DFT results

With r2SCAN+rVV10//rev-vdW-DF2, we obtain for the reaction NH3* → NH2* + H* on Ru(0001) precovered with 2.0 tmm per nm² (1.02 nm² cell, tmm: trimethylenemethane) (remark: not checked against measurements) a Δ_rE for separately adsorbed species of -0.50 eV.
With RPBE//r2SCAN+rVV10, we obtain for the reaction WF5* → WF4* + F* (further dissociation; following WF6 → WF5* + F*; the grafted W is bonded to four Mo of the surface) on bare Mo(110) (1.12 nm² cell) (remark: not checked against measurements) an energy of reaction of -0.61 eV.
With RPBE//rev-vdW-DF2, we obtain for the reaction Ti(NH3)CpCl3* → TiCpCl3* + NH3* on N/Ti-terminated TiN(100) (remark: this method puts whole depositions too far uphill) a Δ_rE for separately adsorbed species of -0.19 eV.
With rev-vdW-DF2, we obtain for the bond scission of adsorbed Nb(CH2)(CH3) that gives Nb(CH3)* and CH2* on the Si-terminated (10-12) surface of NbSi2 (remark: this method puts whole depositions too far uphill) a Δ_rE for separately adsorbed species of -0.10 eV.
With optB88-vdW//r2SCAN+rVV10, we obtain for the reaction O-H* + Ru(C6H6)(chd) → O-Ru(C6H6)(chd·H)* (Ru(C6H6)(chd) = (benzene)(1,3-cyclohexadiene)ruthenium) on amorphous MoO3 with 4.1 OH per nm² (a model of molybdenum's native oxide) (1.46 nm² cell) (remark: not checked against measurements; one patch of a glass that a learned potential made) a reaction energy to the adsorbed products, relative to the separated reactants of -1.88 eV.
With RPBE//rev-vdW-DF2, we obtain for the reaction SiBr2I2* → SiBrI2* + Br* on Si-terminated Mo3Si(110) (remark: not checked against measurements) a Δ_rE for separately adsorbed species of -0.55 eV.
With r2SCAN+rVV10, we obtain for the etch step F2(g) → F (on a further Si and a further Si) + F (on a further Si), with the surface's Si-Si parted (the first reaction of F2 near the Si-Si back bond of (*Si)SiF3; once the site has reacted with 2 F2; Ge in place of one of the site's Si neighbours) on Si(100)-(2×1), with one F on each dimer atom (1.18 nm² cell) (remark: not checked against measurements; a ligand bridges two atoms, which the equation doesn't show) a reaction energy from the separated reactants to the product of -5.90 eV.
With rev-vdW-DF2//r2SCAN+rVV10, we obtain for the reaction N-H* + HfCp2Cl2 → N-Hf(C5H5)2Cl* + HCl (HfCp2Cl2 = dichlorobis(cyclopentadienyl)hafnium) on amorphous Si3N4 film surface with NH2 and NH site densities of 4.3 and 4.3 nm⁻², respectively (1.16 nm² of surface per supercell) (remark: not checked against measurements; its edge-sharing tetrahedra may be unusually reactive; one patch of a glass that a learned potential made; the slab has a lower form) a reaction energy between isolated reactants and isolated products of 0.53 eV.
Calculations on the reaction MoOF4 → MoOF3* + F* on clean Pt(111) (1.07 nm² of surface per supercell) with rev-vdW-DF2//r2SCAN+rVV10 (remark: not checked against measurements; its electronic state is in doubt; the product is barely a minimum) yield a reaction energy to the adsorbed products, relative to the separated reactants of 0.49 eV.
With HSE06-D3(BJ)//r2SCAN+rVV10, we obtain for the etch step (*O)3ZrF + HCl(g) → (*O)2ZrClF···*OH (HCl adding across the Zr-O back bond; Zr in place of the reacting Si atom) on α-cristobalite SiO2(101) with 4.9 single silanols per nm² (1.63 nm² cell) (remark: not checked against measurements) a reaction energy from separated reactants to product of -0.68 eV and a reaction energy E_rxn of product formation at the best site located, referenced to infinitely separated reactants of -0.99 eV.
Calculations on the reaction Ru(tmm)(CO)3 → Ru(tmm)(CO)2* + CO* (Ru(tmm)(CO)3 = tricarbonyl(trimethylenemethane)ruthenium) at a full inhibitor layer of butylamine (bound by BuNH2 → C4H10N* + ½ H2; 6.1 per nm²), less one molecule per cell, on clean Cu(111) (1.48 nm² of surface per supercell) with optB88-vdW//r2SCAN+rVV10 (remark: not checked against measurements) yield a reaction energy to the adsorbed products, relative to the separated reactants of 2.42 eV.
Calculations on SiF2* dissociation into SiF* and F* on the Si-terminated C49-TiSi2(021) surface (a < c < b) with r2SCAN+rVV10//rev-vdW-DF2 (remark: not checked against measurements) yield a Δ_rE for separately adsorbed species of -0.09 eV.
Calculations on the reaction Si-CH3 + H2S → Si-SH + CH4 of one molecule with one Si-CH3 bond in Si27C18O45H54 supercell representing low-k OSG (SiCOH) with 2 terminal methyls per 3 Si (single typical site: bond length 1.85 Å, Si under attack with 3 O and 1 C neighbors, departing C with 3 H and 1 Si neighbors and angles to the bond of 108°, 112° and 113°) with r2SCAN+rVV10 (remark: this method missed its lab check on reaction energies; the glass is a bond-switching model) yield a net reaction energy (zero at infinitely separated molecule and glass, byproduct evolved as free gas, exothermic negative) of -0.67 eV.
Calculations on the elementary step (CH3)3CNH2* + * → CH3C(CH2)(CH3)NH2* + H* on Ni(111) with rev-vdW-DF2 (remark: not checked against measurements) yield a Δ_rE for separately adsorbed species of 0.15 eV.
With r2SCAN+rVV10, we obtain for the etch step *NbF + *F → NbF2(g) (the Nb is an adatom, and takes F from the terrace) on Nb(110) whose terrace holds 0.8 F atoms per nm² (periodic surface cell, 1.23 nm² in area) (remark: not checked against measurements; the open-shell product is less sure) a ΔE_rxn including desorption of the products of 4.27 eV and an energy change on desorption of the gaseous product of 4.60 eV.
With rev-vdW-DF2 on r2SCAN+rVV10 geometries, we obtain for the reaction Si-N + H2 → Si-H + H-N of one molecule with one Si-N bond in hydrogenated amorphous silicon carbonitride (SiCN:H) with 39% H (modelled as Si36N22C28H54) (mean over 3 typical bonds) (remark: the same calculation in r2SCAN+rVV10 missed its lab check on reaction energies; the glass is a bond-switching model) a ΔE_rxn (vs. free molecule + empty glass, negative = favourable) of 1.16 eV.